{"formula": "an O vacancy in amorphous In-Ga oxide (In:Ga = 1:2)", "case": "180-atom sample no. 4, Fermi level at the conduction band minimum, against ½O2", "xc": "DD-PBE0", "remark": "a learned potential made the glass; not checked against measurements; corrected for the glass's own relaxation", "formation energy of the most stable site plus percolation barrier for migration, charge +2 [eV]": 4.73}